DFT results

## Cu8Sb [I4/mmm, #139], neutral V_Cu center (next to 11 Cu and 1 Sb), 27 atoms/cell
DFT-PBEsol results
electronic density of states near the Fermi level (within about 0.4 eV): 0.320 states/eV per atom

## beta-Ti3Au [Pm-3n], Mn substituting for Ti, 1 in 24
r²SCAN+rVV10 results
spin polarisation near the Fermi level: -0.71 %
total magnetization of the cell: 0.991 μB
maximum atom-resolved spin moment: 3.346 μB

## FeGa [R-3m, #166]
DFT-PBEsol results
heat of formation: -0.19 eV per atom

## (11-20)-oriented MgCdZn2Te4 surface [P3m1, #156], 4.4 Å thick
DFT (LDA) results
remark: doubtful: it includes the strain energy of another functional's geometry
surface energy per unit area: 0.37 J m⁻²

## NaPrO2 [I41/amd, #141]
DFT-HSE06 results
maximum atom-resolved spin moment: 1.899 μB

## Pb5SnS4Se2 [Pm], neutral Se vacancy (next to 6 Pb), 24-atom cell
DFT-HSE06 results
computed HOMO-LUMO gap: 0.139 eV

## Ti3Ga [Pm-3m, #221]
DFT-HSE06 results
computed band gap: 0.00 eV

## Heusler TiPd2Al [Fm-3m, #225], Hf_Ti center, 1/8 substitution
r²SCAN+D3(BJ)-ATM+SOC results
substitutional energy: -0.22 eV

## MgNi2Al [P4/mmm, #123]
mBEEF results
remark: doubtful: it includes the strain energy of another functional's geometry
heat of formation: -0.52 eV per atom

## Pt2SSe3, In substituting for Pt (next to 6 Se) in a sheet, 1 in 12
r²SCAN+rVV10 results
remark: doubtful: it includes the strain energy of another functional's geometry
substitutional energy: 0.40 eV

## (100)-oriented SnZn2Sb2 surface [I4cm, #108], 4.2 Å thick
DFT-HSE06 results
remark: doubtful
electronic density of states near the Fermi level (within about 0.2 eV): 0.350 states/eV per atom

## (110)-oriented TiNbMoZn surface [P4mm, #99], 9.2 Å thick
BEEF-vdW results
computed band gap: 0.00 eV

## anti-ThCr2Si2-type La2BiO2, La-site vanadium, 1/10 substitution
BLYP results
remark: doubtful: it includes the strain energy of another functional's geometry
substitutional energy: 4.28 eV

## (110)-oriented CaY2Pd surface [P4/mmm, #123], 5.0 Å thick
DFT-HSE06 results
remark: doubtful: it includes the strain energy of another functional's geometry
surface energy per unit area: 0.75 J m⁻²

## In5GaP4Sb2 [Cm, #8], Pb_In center (site 2 of 5), 1/15 substitution
DFT-r2SCAN results
unit-cell parameter a: 15.94 Å
length of lattice vector b: 4.268 Å
c: 10.23 Å
mean dopant-site bond length (CN = 4): 2.821 Å
change in average atomic volume: 0.911 %

## Ga7P4As2Sb [R3m, #160]
DFT-r2SCAN results
unit-cell parameter a: 3.965 Å
c: 68.14 Å